Within ωB97X-D3(BJ), gaseous B(PH3)⁺ (singlet, cation of: (phosphine)boron) is found to have a ZPE of 0.735 eV, a lowest harmonic frequency of 346 cm^-1 and a highest vibrational frequency in the harmonic approximation of 2550 cm^-1. An In atom (with a share of the trapped electrons; neighbours O at 2.11, 2.14 and 2.37 Å; nearest metal In at 3.08 Å; 1.81 Å from the defect) at an O vacancy (charge 0; the missing O was bonded to 2 In and 1 Ga; nearest metals In at 1.7 Å, In at 1.8 Å, Ga at 2.4 Å, Ga at 3.5 Å and In at 3.7 Å) in amorphous InGaZnO4 (cooled at 270 K/ps) was studied in r²SCAN (remark: not checked against measurements; a learned potential made the glass; includes a lasting rearrangement of the glass; with the core hole its sign may differ), where its initial-state ΔBE(In 1s) vs. the In mean in the defect-free film equals 0.49 eV and its In 1s binding energy shift without final-state effects, relative to the same atom in the absence of the defect equals 0.34 eV. Within ωB97X-D3(BJ), gaseous Mo(NtBu)Me (name: (tert-butylimido)(methyl)molybdenum) is found to have a ZPE of 4.377 eV. Within ωB97M(2)//PBE0-D3(BJ), the gas-phase reaction [AlMe2(NEtMe)]2 → 2 AlMe2(NEtMe) (remark: not checked against measurements) is found to have a ΔH_diss at 298 K of 229.2 kJ mol⁻¹. An As atom occupying a Sn lattice site in tetragonal rutile SnO₂ was studied in DD-RSH-CAM (remark: this method missed its lab check), where its max. stable charge state q equals 1 e and its minimum stable charge state equals 0.00 e. Within rev-vdW-DF2, the Langmuir-Hinshelwood step hfac* + CH₃OH* → Hhfac* + CH₃O* on Rh(211) (Hhfac: hexafluoroacetylacetone (enol), hfac: hexafluoroacetylacetonate) is found to have an O-H bond length in the transition state (breaking bond) of 1.27 Å, an O-H bond length in the transition state (forming bond) of 1.18 Å, a magnitude of the TS imaginary frequency with the slab atoms held fixed of 751 cm^-1, a net adsorbate charge at the transition state from Bader analysis of -0.95 e and a zero-point energy correction to the forward activation energy of -0.09 eV. Within HSE06 ΔSCF on r2SCAN+rVV10 geometries, an O atom (in C9H21O6Ti; bonded to C and Ti; accepting an H bond from O; one of 3 alike) of the adsorbed product of the step O-Ti(OiPr)3* + O3 → O-Ti(OiPr)2(OCMe2-OOOH)* (earlier: Ti(OiPr)4 binds at O-H and loses OiPr as iPrOH) on hydroxylated (001) face of anatase-phase TiO₂ bearing 4.7 terminal OH groups per square nanometer (coverage 0.78 per nm²) (remark: not checked against measurements; the real surface's full reconstruction is left out; the product may have lower forms) is found to have a core-level O 1s binding-energy shift (relative to O bonded to C and Ti in gaseous Ti(OiPr)4) of -0.29 eV. Within harmonic transition-state theory on RPBE//rev-vdW-DF2, the reaction CH3C(CH)C(CH2)CH3* → CH3C(C)C(CH2)CH3* + H* on Ru(0001) is found to have a log10 k_fwd (s⁻¹) at 200 °C of 11.4, a log10 k_fwd (s⁻¹) at 300 °C of 11.7, a log10 k_fwd (s⁻¹) at 400 °C of 12.0 and a log10 of the reverse rate coefficient in s⁻¹ per surface site at 300 °C, for unit coverages of the reacting species of 8.1. Within harmonic transition-state theory on optB88-vdW//rev-vdW-DF2, CH₂C(CH)CH₂(ads) → CH₂C(C)CH₂(ads) + H(ads) on the Mo(111) surface (remark: the same calculation in rev-vdW-DF2 missed its lab check on barriers) is found to have a log10 k_fwd (s⁻¹) at 200 °C of 9.4, a log10 k_fwd (s⁻¹) at 300 °C of 10.0, a log10 k_fwd (s⁻¹) at 400 °C of 10.5 and a log10 of the reverse rate coefficient in s⁻¹ per surface site at 300 °C, for unit coverages of the reacting species of 5.1. Within DD-PBE0 on r2SCAN+rVV10 geometries, (La, Al) co-substituted perovskite SrTiO₃ (2 La on Sr sites and 2 Al on Ti sites per 8 formula units) (one quasi-random cell, stress-free, space group Amm2) (remark: not checked against measurements) is found to have a calculated bandgap energy of 3.43 eV. gaseous CF2ClCF2Cl (name: 1,2-dichlorotetrafluoroethane) was studied in r2SCAN-D4//ωB97X-D3(BJ) (remark: not checked against measurements; DFT may falsely share the charge between the ion's pieces), where its adiabatic ionization energy (the cation is much stretched) equals 11.01 eV. The band of the symmetric Ge-H stretch of GeH3 bonded to Si (one mode per cell) at the reacting site after the step GeH4(g) → GeH3* + H* (at two neighbouring top atoms (bare Si and bare Si)) on otherwise H-covered Si(111) (1.2 nm² cell) was studied in r2SCAN+rVV10 (remark: not checked against measurements; this method's intensities are noisy on Si and Ge, and weak ones by twofold or more; the product may have lower forms), where its per-cell infrared absorption intensity for light polarized normal to the surface equals 31 km/mol. An In atom (bonded to 6 O at 2.06 to 2.27 Å) in amorphous oxide with a metal composition of In:Ga:Zn = 3:2:1 (defect-free, quenched sample 2) was studied in LAK on r2SCAN geometries (remark: such values missed their lab check, which had only other elements; a learned potential made the glass; the sign means little, as η is near 1), where its C_Q(¹¹⁵In) equals -236 MHz. tetragonal PbTiO₃ with a 180° domain wall parallel to (100) was studied in HSE06 on r2SCAN+rVV10 geometries (remark: not checked against measurements; may not be converged with the cell's length), where its domain-wall migration barrier per unit area equals 169.6 mJ/m². Within ωB97X-D3(BJ), gaseous Nb(SiH3)F4 is found to have a permanent electric dipole moment (μ) of 0.59 D. An interstitial P atom in baddeleyite (ZrO₂) was studied in HSE06, where its d_min(P–O), q = +5 equals 1.53 Å, its d_min(P–O), q = +3 equals 1.59 Å, its d_min(P–O), q = +1 equals 1.69 Å, its d_min(P–O), q = -1 equals 1.73 Å and its d_min(P–Zr), q = -3 equals 2.46 Å. thermally activated (plasma-free) ALD of Al₃Sc on Al₃Sc(111) exposing both Al and Sc, half-cycles in the order ScCl₃, AlH(CH₃)₂ (doses: 10 Pa for 2 s then 100 Pa for 10 s, with 5 s purges) was studied in a mean-field microkinetic model on optB88-vdW//rev-vdW-DF2 (worse than guessing on published processes) (remark: this model missed its lab check; saturation is unsure, as dense layers rebuild the surface; no growth of Al3Sc, with solid Al4C3 favoured; that may be false, as this functional puts deposition too far uphill; the co-reactant alone keeps depositing its own metal; not yet steady), where its net Al loading per cycle at T = 100 °C equals 0.72 atoms/nm² and its net Sc loading per cycle at T = 100 °C equals 0.00 atoms/nm². Within r2SCAN+rVV10, Zn-doped brookite TiO₂ (1 Zn on Ti sites and 1 oxygen vacancy per 16 f.u.) (lowest arrangement found, stress-free, space group P1) (remark: not checked against measurements; the brookite cell's phonons weren't tested) is found to have a mean distance between titanium and its coordinating neighbours of 1.934 Å, an effective coordination number (ECN) of titanium of 5.6, a mean distance between zinc and its coordinating neighbours of 2.005 Å and an effective coordination number (ECN) of zinc of 5. PH₃ on an otherwise clean Pd(111) surface (coverage 0.95 per nm², intact) was studied in r2SCAN+rVV10 (remark: this method missed its lab check), where its adsorption energy (negative if bound) equals -1.96 eV. the elementary step *H₂O + *O → 2 *OH on the Al-terminated (110) surface of Al₃Ti was studied in rev-vdW-DF2, where its O-H bond length in the transition state (breaking bond) equals 1.32 Å, its H-O bond length in the transition state (forming bond) equals 1.17 Å, its magnitude of the TS imaginary frequency with the slab atoms held fixed equals 635 cm^-1, its net adsorbate charge at the transition state from Bader analysis equals -1.79 e and its zero-point energy correction to the forward activation energy equals -0.11 eV. One Cl atom captured by the Al monovacancy in AlOs (Pm3̄m) (Cl next to 4 Al and 3 Os, one Os atom moved from its own site to a site of Al, including the vacancy's formation, Cl taken from HCl with release of H2, removed Al referred to the pure element) was studied in r²SCAN (remark: not checked against measurements), where its solution energy E_sol excluding zero-point energy equals 5.61 eV and its zero-point-corrected energy of solution ΔE_sol equals 5.60 eV. Within RPBE//rev-vdW-DF2, adsorbed CHC on the Al-terminated (001) surface of θ-CuAl₂ (1.46 nm² cell) (remark: not checked against measurements) is found to have an E_form per adsorbate (mean, 0.7 nm⁻², reference states CH₄(g), H₂(g)) of 3.84 eV. rutile-type TiO₂ with 2 substitutional Ga on the Ti sublattice and 1 vacancy on the O sublattice per 8-formula-unit cell (lowest arrangement found, (101) film clamped to the lattice of RuO2, space group P1, the ideal rutile cell's axes) was studied in r2SCAN+rVV10 (remark: not checked against measurements; for one orientation of the dopants; undoped rutile TiO2 comes out much too soft; includes local shifts around the defects), where its mean polar off-centring of titanium along the a axis equals 0.049 Å, its average polar displacement of Ti along b equals 0.058 Å, its mean polar displacement Δ_Ti along c equals 0.065 Å and its ionic dipole moment per unit volume from formal charges equals 10.8 μC cm⁻². Within LC-ωPBE-D3(BJ)/SMD//B3LYP-D4 with no outer waters and a literature proton hydration energy, the aqueous half-reaction [CeO(H2O)6]²⁺ + e⁻ ⇌ [Ce(OH)2(H2O)5]⁺ (remark: the same calculation in ωB97M-V/SMD missed its lab check; the method's mean absolute error on like measurements is 0.44 V) is found to have an E° vs SHE of 0.92 V.